Computed values

Within r2SCAN meta-GGA, Pd3IrLa6 (P21/c) is found to have an avg. Bader charge (La) of 1.23 e, an avg. Bader charge (Ir) of -2.09 e and an avg. Bader charge (Pd) of -1.76 e. NpScNa2Te4 (P2/m) was studied in r2SCAN+rVV10, where its avg. Bader charge (Na) equals 0.85 e, its avg. Bader charge (Sc) equals 1.72 e, its avg. Bader charge (Np) equals 1.66 e and its avg. Bader charge (Te) equals -1.27 e. Within r2SCAN meta-GGA, PtSr3O6 (R-3) is found to have an avg. Bader charge (Sr) of 1.61 e, an avg. Bader charge (Pt) of 1.97 e and an avg. Bader charge (O) of -1.13 e. Within r2SCAN+rVV10, RuMgKCl6 (P312) is found to have an avg. Bader charge (K) of 0.88 e, an avg. Bader charge (Mg) of 1.73 e, an avg. Bader charge (Ru) of 1.23 e and an avg. Bader charge (Cl) of -0.64 e. Within r2SCAN meta-GGA, Fe3Ga4 (C2/m) is found to have an avg. Bader charge (Fe) of -0.03 e and an avg. Bader charge (Ga) of 0.02 e. Within r2SCAN+rVV10, TaTl3SeS3 (R3m) is found to have an avg. Bader charge (Tl) of 0.60 e, an avg. Bader charge (Ta) of 1.99 e, an avg. Bader charge (Se) of -0.92 e and an avg. Bader charge (S) of -0.96 e. Within r2SCAN+U, UCe3O8 (R-3m) is found to have an avg. Bader charge (Ce) of 2.36 e, an avg. Bader charge (U) of 2.87 e and an avg. Bader charge (O) of -1.25 e. Within r2SCAN meta-GGA, BaAu2Ga3 (P6/mmm) is found to have an avg. Bader charge (Ba) of 1.25 e, an avg. Bader charge (Au) of -0.82 e and an avg. Bader charge (Ga) of 0.13 e. CuLaBaSe3 (Pnma) was studied in r2SCAN+rVV10, where its avg. Bader charge (Ba) equals 1.42 e, its avg. Bader charge (La) equals 1.84 e, its avg. Bader charge (Cu) equals 0.31 e and its avg. Bader charge (Se) equals -1.19 e. Within r2SCAN+rVV10, C11H14ClN3O2S (P-1) is found to have an avg. Bader charge (C) of 0.34 e, an avg. Bader charge (H) of 0.18 e, an avg. Bader charge (O) of -1.25 e, an avg. Bader charge (N) of -1.31 e, an avg. Bader charge (S) of 0.36 e and an avg. Bader charge (Cl) of -0.25 e. Sr6PtC2N7 (P21212) was studied in r2SCAN meta-GGA, where its avg. Bader charge (Sr) equals 1.48 e, its avg. Bader charge (Pt) equals -0.39 e, its avg. Bader charge (C) equals 1.58 e and its avg. Bader charge (N) equals -1.66 e. Within r2SCAN meta-GGA, MoNa2O2F4 (P21/c) is found to have an avg. Bader charge (Na) of 0.91 e, an avg. Bader charge (Mo) of 2.93 e, an avg. Bader charge (O) of -0.87 e and an avg. Bader charge (F) of -0.75 e. IrFeNbMg (F-43m) was studied in r2SCAN meta-GGA, where its avg. Bader charge (Mg) equals 1.59 e, its avg. Bader charge (Nb) equals 1.08 e, its avg. Bader charge (Fe) equals -0.38 e and its avg. Bader charge (Ir) equals -2.29 e. Cs8Au5At (I-4) was studied in r2SCAN meta-GGA, where its avg. Bader charge (Cs) equals 0.71 e, its avg. Bader charge (Au) equals -0.98 e and its avg. Bader charge (At) equals -0.80 e. Fe3SnV2P6O24 (P1) was studied in r2SCAN+U, where its avg. Bader charge (Fe) equals 2.05 e, its avg. Bader charge (Sn) equals 2.75 e, its avg. Bader charge (V) equals 1.87 e, its avg. Bader charge (P) equals 3.91 e and its avg. Bader charge (O) equals -1.50 e. Within r2SCAN+rVV10, Na3ScI4Br2 (C2) is found to have an avg. Bader charge (Na) of 0.87 e, an avg. Bader charge (Sc) of 1.87 e, an avg. Bader charge (I) of -0.73 e and an avg. Bader charge (Br) of -0.78 e. Within r2SCAN+rVV10, KHgI3·H2O (Pna21) is found to have an avg. Bader charge (K) of 0.86 e, an avg. Bader charge (Hg) of 0.42 e, an avg. Bader charge (O) of -1.23 e, an avg. Bader charge (H) of 0.59 e and an avg. Bader charge (I) of -0.41 e. Within r2SCAN meta-GGA, Pd5Sr4P5 (Cmcm) is found to have an avg. Bader charge (Sr) of 1.43 e, an avg. Bader charge (Pd) of -0.42 e and an avg. Bader charge (P) of -0.72 e. GaIn2 (I4/mcm) was studied in r2SCAN meta-GGA, where its avg. Bader charge (In) equals 0.12 e and its avg. Bader charge (Ga) equals -0.25 e. Within r2SCAN+U, CoLa2GeO6 (R-3) is found to have an avg. Bader charge (La) of 2.16 e, an avg. Bader charge (Co) of 1.40 e, an avg. Bader charge (Ge) of 2.51 e and an avg. Bader charge (O) of -1.37 e. Within r2SCAN meta-GGA, Sc8PtZn2 (C2/m) is found to have an avg. Bader charge (Sc) of 1.16 e, an avg. Bader charge (Pt) of -3.68 e and an avg. Bader charge (Zn) of -2.80 e. InAuCa4 (P21/m) was studied in r2SCAN meta-GGA, where its avg. Bader charge (Ca) equals 1.25 e, its avg. Bader charge (Au) equals -2.39 e and its avg. Bader charge (In) equals -2.62 e. Within r2SCAN meta-GGA, CuPtHf (Cmcm) is found to have an avg. Bader charge (Hf) of 1.85 e, an avg. Bader charge (Pt) of -1.76 e and an avg. Bader charge (Cu) of -0.09 e. Sr2H3Cl (P-3m1) was studied in r2SCAN meta-GGA, where its avg. Bader charge (Sr) equals 1.52 e, its avg. Bader charge (H) equals -0.73 e and its avg. Bader charge (Cl) equals -0.85 e. HfTiN2 (R-3m) was studied in r2SCAN meta-GGA, where its avg. Bader charge (Hf) equals 2.10 e, its avg. Bader charge (Ti) equals 1.77 e and its avg. Bader charge (N) equals -1.94 e. Within r2SCAN meta-GGA, Zn3Ir2Sr (P6/mmm) is found to have an avg. Bader charge (Sr) of 1.37 e, an avg. Bader charge (Ir) of -1.07 e and an avg. Bader charge (Zn) of 0.25 e. Pt3Zr3Sb4 (I-43d) was studied in r2SCAN meta-GGA, where its avg. Bader charge (Zr) equals 1.75 e, its avg. Bader charge (Pt) equals -1.56 e and its avg. Bader charge (Sb) equals -0.14 e. Within r2SCAN meta-GGA, Ba5In5Sn (P-6m2) is found to have an avg. Bader charge (Ba) of 1.12 e, an avg. Bader charge (In) of -0.70 e and an avg. Bader charge (Sn) of -2.13 e. Within r2SCAN meta-GGA, Ni4CaSi2 (I4/mcm) is found to have an avg. Bader charge (Ca) of 1.36 e, an avg. Bader charge (Ni) of -0.39 e and an avg. Bader charge (Si) of 0.09 e. Within r2SCAN meta-GGA, IrMgNa2O4 (P2/m) is found to have an avg. Bader charge (Na) of 0.87 e, an avg. Bader charge (Mg) of 1.75 e, an avg. Bader charge (Ir) of 1.63 e and an avg. Bader charge (O) of -1.28 e. PuTl2NaI6 (R3) was studied in r2SCAN+U, where its avg. Bader charge (Na) equals 0.88 e, its avg. Bader charge (Tl) equals 0.64 e, its avg. Bader charge (Pu) equals 1.81 e and its avg. Bader charge (I) equals -0.66 e. CsLiTiS3 (Cmcm) was studied in r2SCAN meta-GGA, where its avg. Bader charge (Cs) equals 0.81 e, its avg. Bader charge (Li) equals 0.90 e, its avg. Bader charge (Ti) equals 1.84 e and its avg. Bader charge (S) equals -1.18 e.